Q: What does GGA-PBEsol give for the (31-44) twin boundary in hcp Re (remark: the same calculation in r2SCAN missed its lab check; may depend on the cell's size)?
A: The grain boundary energy is 1.850 J/m².

Q: What does r2SCAN ΔSCF on r2SCAN+rVV10 geometries give for an O atom (in C2H6InO3; bonded to C and O) of the adsorbed product of the step O-InMe2* + O3 → O-InMe(CH2-OOOH)* (earlier: InMe3 binds at O-H and loses Me as CH4) on α-cristobalite SiO2(101) with 4.9 single silanols per nm² (coverage 0.61 per nm²) (remark: its lab check passed, but had no case like this; the product may have lower forms)?
A: The core-level O 1s binding energy (from the vacuum level of the adsorbate-free surface, calibrated to one measured line) is 539.16 eV, the core-level O 1s binding-energy shift (relative to the substrate's own line) is 1.19 eV, the initial-state part of the O 1s shift (relative to the substrate's own line) is 1.66 eV and the final-state (screening) part of the O 1s shift (relative to the substrate's own line) is -0.47 eV.

Q: What does PBE0-D3(BJ) give for the gas-phase reaction Rh(C2H4)2Cp → Rh(C2H4)Cp + C2H4 (remark: not checked against measurements)?
A: The reaction enthalpy at 298 K is 171.8 kJ/mol and the reaction entropy at 298 K and 1 bar is 159 J/(mol K).

Task: estimate the LAK result for H on O's site in a stack of monoclinic HfO2(010) between TiN(001) electrodes (1.8 Å from the electrode's outer plane at interface 1, at a site bonded to 3 Hf + 1 Ti, 9.4×10¹³ per cm²) (remark: one site in one model; only its sign was checked against measurements).
Answer: shift of the electron barrier (positive if the effective work function rises) -0.25 eV

Task: estimate the r2SCAN+rVV10 result for an I atom (bonded to Hf, and to Mo of the surface) of intact adsorbed HfI4 on pristine molybdenum (110) substrate (0.89 nm⁻² coverage) (remark: partly dissociated, with a bond stretched by over 18%).
Answer: bond length I-Hf 2.86 Å, bond length I-Mo (to the surface) 2.87 Å and height above the adsorbate-free surface's top heavy atom 3.0 Å

Q: What does r2SCAN+rVV10 give for t-Hf₀.₅Zr₀.₅O₂:Ho (P42/nmc) with 6.25% Ho on the cation sublattice and 1.56% charge-compensating V_O on the O sublattice (zero stress, one Hf₁₅Zr₁₅Ho₂O₆₃ special quasirandom structure (SQS))?
A: The volume per cation site is 33.39 Å³.

Q: What does r2SCAN on HSE06 geometries give for an O-site vacancy adjacent to an O-site vacancy in monoclinic HfO₂ (charge -3, spin 1/2, on the O site with 4 Hf at a mean 2.20 Å and the O site with 4 Hf at a mean 2.20 Å, about Ci symmetry, nucleus: Hf with 6 O at 2.07 to 2.28 Å, with the most spin, mean of 2 alike) (remark: hardly checked against measurements for such a metal; the orbital term is left out, and may be large; the isotropic part lacks core polarization)?
A: The isotropic ¹⁷⁷Hf hyperfine coupling a is -11.1 MHz and the axial ¹⁷⁷Hf hyperfine coupling b (A∥ = a + 2b) is -2.84 MHz.

Task: estimate the transition-state theory on PBEsol with r2SCAN+rVV10's prefactor result for a Cu self-adatom on Cu(100) with 25 at.% Ni in the outermost layer (remark: not checked against measurements; the added element's arrangement is assumed; the prefactor is assumed, and may be tenfold off).
Answer: rate per path of exchange with a surface atom (25 °C) 0.0070 s⁻¹, rate per path of exchange with a surface atom (100 °C) 6.4 s⁻¹, rate per path of exchange with a surface atom (250 °C) 15000 s⁻¹ and rate per path of exchange with a surface atom (400 °C) 1.1e+06 s⁻¹